DFT (PBEsol) predicts that neutral antisite cadmium on the tin sublattice (Cd_{Sn}) (site 2 of 2) in lead cadmium tin selenide PbCdSn₂Se₄ (space group P2/m, No. 10) (pure-element reservoirs, 32-atom supercell) has an E_form of -0.14 eV. DFT (r2SCAN) predicts that the neutral barium vacancy (V_{Ba}) in barium silicide BaSi (space group Pnma, No. 62) (32-atom host supercell, Si-rich regime) has an E_form of 1.06 eV. DFT (PBEsol) gives the neutral sodium vacancy (V_{Na}) in Na₂GeO₃ (space group Cm, No. 8) (pure-element reservoirs, 36-atom supercell) (remark: doubtful: it relaxed to a cell whose proportions differ from the given one's by over 8%) an E_form of 4.49 eV. SCAN+rVV10 predicts that a neutral native calcium interstitial (Caᵢ) in cesium calcium fluoride Cs₄CaF₅ (space group I4/m, No. 87) (pure-element reservoirs, 30-atom supercell) (remark: doubtful: it includes the strain energy of another functional's geometry) has an E_form of 2.29 eV. PET-OMAD-S (machine-learned potential) predicts that the neutral palladium vacancy (V_{Pd}) (site 2 of 2) in Sc-Pd-Zn compound Sc₅Pd₄Zn (space group P4/mmm, No. 123) (pure-element reservoirs, 40-atom supercell) has an E_form of 2.37 eV. r2SCAN+rVV10 predicts that a neutral native fluorine interstitial (Fᵢ) in MgV₂O₂F₆ (space group C2, No. 5) (pure-element reservoirs, 33-atom supercell) (remark: doubtful: it includes the strain energy of another functional's geometry) has an E_form of -2.70 eV. DFT (PBEsol) predicts that a neutral Ge interstitial in Mo2Ge3 (space group C2/m) (30-atom cell, Mo-rich) has an E_form of 0.47 eV. DFT (PBEsol) gives the neutral cesium vacancy (V_{Cs}) in cesium silver chloride CsAgCl₂ (space group P4/nmm, No. 129) (pure-element reservoirs, 32-atom supercell) an E_form of 4.03 eV. DFT (PBEsol) gives a neutral Sr vacancy in Sr2RuFeO6 (space group C2/m) (40-atom cell, from the pure elements) (remark: doubtful) an E_form of 6.31 eV. DFT (PBEsol) predicts that the neutral calcium vacancy (V_{Ca}) in Sr-Ca-Cu compound Sr₂CaCu₂ (space group P4/mbm, No. 127) (pure-element reservoirs, 30-atom supercell) has an E_form of 0.83 eV. hybrid DFT (HSE06) gives neutral antisite platinum on the silver sublattice (Pt_{Ag}) in Pt-Ag-Bi compound PtAgBi₆ (space group R3̄, No. 148) (pure-element reservoirs, 32-atom supercell) (remark: doubtful: it includes the strain energy of another functional's geometry) an E_form of -1.34 eV. DFT (r2SCAN) predicts that the neutral antimony vacancy (V_{Sb}) (next to 1 Al and 3 In) in In₅Al₂As₄Sb₃ (space group Cm, No. 8) (pure-element reservoirs, 28-atom supercell) has an E_form of 2.69 eV. r2SCAN+SOC predicts that a neutral Ta vacancy (next to 4 Mo and 4 W) in Ta4WMo3 (space group Pmmm) (32-atom cell, from the pure elements) has an E_form of 4.94 eV. DFT (r2SCAN) gives a neutral lithium interstitial (Liᵢ) in In₂Ga₆N₇Sb (space group Pm, No. 6) (pure-element reservoirs, 32-atom supercell) an E_form of -0.47 eV. r2SCAN+SOC gives the neutral tantalum vacancy (V_{Ta}) in titanium tantalum carbide Ti₈Ta₂C₅ (space group P1̄, No. 2) (pure-element reservoirs, 30-atom supercell) (remark: doubtful: it includes the strain energy of another functional's geometry) an E_form of 4.00 eV. DFT (r2SCAN) gives the neutral arsenic vacancy (V_{As}) in InAl₃P₃As (space group Cm, No. 8) (pure-element reservoirs, 48-atom supercell) an E_form of 4.72 eV. MACE-MPA-0+D3(BJ) (machine-learned potential) gives a neutral oxygen interstitial (Oᵢ) in MgCdSTe (space group P3m1, No. 156) (pure-element reservoirs, 36-atom supercell) an E_form of -1.19 eV. PET-OMat-S (machine-learned potential) predicts that a neutral native tellurium interstitial (Teᵢ) in ordered YTe₀.₅S₀.₅ (space group P6₃/mmc, No. 194) (pure-element reservoirs, 32-atom supercell) has an E_form of 3.63 eV. GAM gives the neutral cadmium vacancy (V_{Cd}) in Zr-Cd compound ZrCd₃ (space group Pm3̄m, No. 221) (32-atom host supercell, Cd-rich regime) (remark: doubtful: it includes the strain energy of another functional's geometry) an E_form of 2.28 eV. SevenNet-0 (machine-learned potential) gives the neutral indium vacancy (V_{In}) (next to 3 As and 1 P) in In₂Ga₃P₄As (space group Cm, No. 8) (pure-element reservoirs, 30-atom supercell) an E_form of 1.42 eV. hybrid DFT (HSE06) gives a neutral O vacancy (3-fold site) in NiBi2PtO6 (space group R3) (30-atom cell, from the pure elements) an E_form of 2.35 eV. SevenNet-0 (machine-learned potential) gives a neutral Fe vacancy in RuFeTe4 (space group P2/m) (24-atom cell, from the pure elements) an E_form of 0.34 eV. DFT (r2SCAN) gives a neutral native lanthanum interstitial (Laᵢ) in lanthanum ruthenium rhodium germanide La₂Ru₃RhGe₄ (space group P4̄m2, No. 115) (pure-element reservoirs, 30-atom supercell) an E_form of 5.27 eV. r2SCAN+rVV10+SOC gives a neutral N-on-C antisite (next to 6 Ti) in HfTi2C2N (space group P3m1) (54-atom cell, from the pure elements) (remark: doubtful: it includes the strain energy of another functional's geometry) an E_form of -1.83 eV. PET-OMat-S (machine-learned potential) gives the neutral gallium vacancy (V_{Ga}) (site 1 of 2) in indium gallium telluride InGa₄Te₇ (space group Pmn2₁, No. 31) (pure-element reservoirs, 24-atom supercell) an E_form of 1.69 eV. PET-MAD-S 1.6 (machine-learned potential) predicts that neutral antisite silicon on the tin sublattice (Si_{Sn}) (site 4 of 4) in Si₃GeSn₂ (space group P3m1, No. 156) (pure-element reservoirs, 36-atom supercell) has an E_form of -0.24 eV. MACE-MPA-0 (machine-learned potential) gives neutral antisite gallium on the selenium sublattice (Ga_{Se}) (next to 1 Co, 1 Ga and 2 V) in vanadium cobalt gallium selenide V₃CoGaSe₈ (space group R3m, No. 160) (pure-element reservoirs, 26-atom supercell) an E_form of 1.01 eV. hybrid DFT (HSE06) predicts that a neutral Y-on-Al antisite in Y3MnAl3Ge2 (space group P-62m) (27-atom cell, from the pure elements) (remark: not the ground state; doubtful: it includes the strain energy of another functional's geometry) has an E_form of 1.55 eV. DFT (PBEsol) gives the neutral indium vacancy (V_{In}) (site 2 of 3) in ordered In₀.₆Al₀.₄P (space group Cm, No. 8) (pure-element reservoirs, 30-atom supercell) (remark: doubtful) an E_form of 4.43 eV. r2SCAN+rVV10 gives the neutral tantalum vacancy (V_{Ta}) in ordered Ta₀.₅Nb₀.₅W₃ (space group P4/mmm, No. 123) (pure-element reservoirs, 32-atom supercell) an E_form of 4.84 eV. DFT (LDA) predicts that the neutral titanium vacancy (V_{Ti}) (3-fold site) in Ti₇As₂S₂ (space group Imm2, No. 44) (pure-element reservoirs, 33-atom supercell) (remark: doubtful: it includes the strain energy of another functional's geometry) has an E_form of 3.00 eV. BEEF-vdW predicts that the neutral arsenic vacancy (V_{As}) (next to 4 Ga) in InGa₂AsSb₂ (space group Pm, No. 6) (pure-element reservoirs, 24-atom supercell) (remark: doubtful: it includes the strain energy of another functional's geometry) has an E_form of 2.17 eV.